{"compound": "NiCu", "space_group": "Pm3̄m", "system": "at 12 GPa", "method": "DFT (r2SCAN)", "total magnetic moment per atom [Bohr magnetons per atom]": 0.13}
{"compound": "LiFeNbO₄", "space_group": "Imma", "system": "[100], [010] shear strain component = +3%", "method": "vdW-DF-C09", "total magnetic moment per atom [Bohr magnetons per atom]": 0.57}
{"compound": "HgZnCrO₄", "space_group": "P4₃22", "method": "PBE+U", "total magnetic moment per atom [Bohr magnetons per atom]": 0.29}
{"compound": "Cs₃CoF₅", "space_group": "P4/mbm", "method": "DFT (r2SCAN)", "total magnetic moment per atom [Bohr magnetons per atom]": 0.33}
{"compound": "SrPbRu₂O₆", "space_group": "Imm2", "method": "hybrid DFT (HSE06)", "total magnetic moment per atom [Bohr magnetons per atom]": 0.40}
{"compound": "Bh CoPt", "space_group": "P6̄m2", "method": "revTPSS", "total magnetic moment per atom [Bohr magnetons per atom]": 1.12, "experimental value": "CoPt (CuAu type, P4/mmm): saturation moment per atom = 1 μB (0 K, ordered state)"}
{"compound": "CeTi₂Sn₂Sb", "space_group": "P4mm", "system": "lattice fixed to that of CeTi₂Ge₂Sb", "method": "DFT (PBE)", "total magnetic moment per atom [Bohr magnetons per atom]": 0.10}
{"compound": "MnCoPd₃Ni₃", "space_group": "P4̄m2", "system": "(001)-plane biaxial strain: -3%", "method": "DFT (r2SCAN)", "total magnetic moment per atom [Bohr magnetons per atom]": 1.14}